crystal; symmetry; system; method; remark; ideal shear strength τ_max (first peak of true stress vs. strain) [GPa]; engineering shear strain at peak shear stress [%]; change in ideal shear strength relative to the pure host [%]
indium phosphide; F-43m; ordered alloy with B on 1 of 8 In sites, neutral In7BP8 cell of symmetry F-43m, in shear on (111) along [11-2], other stresses relaxed; GGA-PBEsol; "not checked against measurements; earlier instabilities weren't tested"; 3.66; 28; -8.0